Computed values

At the r2SCAN+rVV10 with HSE06 band edges level, a MoTeS/ZrSe2 heterobilayer (remark: this method failed a lab check: barrier for holes) shows a hole barrier from the lower sheet into the upper of 0.241 eV.

According to r2SCAN+rVV10 with HSE06 band edges, MgO (100) [Fm-3m] on top of CrCl3 (0001) [R-3] has a valence offset (film less substrate) of 1.95 eV and a conduction offset (film less substrate) of 4.73 eV.

At the a dielectric-dependent hybrid+SOC level, β-Al0.25In0.25Ga1.5O3/β-Al0.5In0.25Ga1.25O3, coherently strained to (010)-oriented β-Ga2O3 shows an electron barrier from the first layer into the second of 0.234 eV, a computed first layer's gap of 5.02 eV and a computed second layer's gap of 5.17 eV.

According to r2SCAN+rVV10 with HSE06 band edges, Fm-3m BaO(100) on R-3m Ba3V2O8(01-12) has a valence offset (film less substrate) of 2.53 eV and a conduction offset (film less substrate) of 0.413 eV.

According to r2SCAN+rVV10 with HSE06 band edges, the Pt (111) [Fm-3m]/MgTiO3 (0001) [R-3] interface, coincidence cell 3 (remark: this method failed a lab check: a barrier's change between two metals on one substrate) has an electron barrier of 2.78 eV and a hole barrier of 2.48 eV.

According to r2SCAN+rVV10 with HSE06 band edges, Xe (110) [Fm-3m] on top of Ca2Si (011) [Pnma] has a valence offset (film less substrate) of -5.95 eV and a conduction offset (film less substrate) of 0.343 eV.

At the PBEsol level, NiCuAl3 (space group P3m1) shows a formation energy of -0.4 eV per atom.

At the r2SCAN+rVV10 level, Nb2C (01−11) with a Cr (110) overlayer shows a work of separation of 3.86 J/m², a work of adhesion (at most twice the metal's surface energy) of 3.86 J/m², a contact angle of 76.6 degrees and a spacing of 2.02 Å.